Simulation summary

hybrid DFT (HSE06) run on CaMo3Se4 (P-1) finished: calculated lowest direct bandgap = 1.78 eV, calculated E_gap with SO coupling = 1.69 eV